Computed values

| Compound | Space group | System | Theory | Result | experiment |
|---|---|---|---|---|---|
| BiSBr | - | sheet, +1.5% biaxial strain in its plane | PBEsol | conduction band minimum below the vacuum level 5.23 eV | - |
| trigonal InGaAlN3 | P3m1 | -2.4% axial strain in the [0001] direction | PBEsol | total energy per atom referenced to zero strain 7.381 meV/atom; uniaxial stress (tension positive) -7.771 GPa | - |
| orthorhombic ordered Ta0.5Nb0.5P | Imm2 | - | PBE | ΔH_f -1.02 eV atom⁻¹ | - |
| wurtzite gallium(III) nitride | - | biaxial ε_∥ = +1%, (0001) plane | AM05 | calculated bandgap energy 1.81 eV | unstrained GaN (P63mc): band gap = 3.39 eV (bulk) |
| orthorhombic BaSnZr2O6 | Pmm2 | - | r²SCAN | lowest zone-center optical phonon frequency (negative if imaginary) 27.97 1/cm; mean clamped-ion dielectric constant 4.906; orientationally averaged refractive index in the long-wavelength limit 2.215 | - |
| tetragonal BaFe2ZrO6 | P4/mmm | - | rigid-ion Morse (force field) | C11 221.3 GPa; C12 191.4 GPa; C13 97.93 GPa; C33 312.0 GPa; C44 -161.5 GPa | - |
| trigonal ordered AlP0.5As0.5 | P3m1 | -2.4% axial strain in the [0001] direction | SevenNet-l3i5 (machine-learned potential) | total energy per atom referenced to zero strain 4.778 meV/atom; uniaxial stress (tension positive) -2.864 GPa | - |
| K2NiF4-type Sr2ZrO4 | - | -0.8% axial strain in the [001] direction | PBEsol | hole effective mass m_h* harmonically averaged over directions 1.490 m_0; total energy per atom referenced to zero strain 0.675 meV/atom; uniaxial stress (tension positive) -1.680 GPa | - |